1. AlN: AlN with 2 C and 1 H added, structure edc5d4: PBEsol energy referenced to the starting point -4.25 eV
2. GaSb, doped with 10^19 cm⁻³ Be, grown at 500 °C with anion share 0.6: r²SCAN (remark: an upper limit) common logarithm of the compensating charge per cubic centimetre 12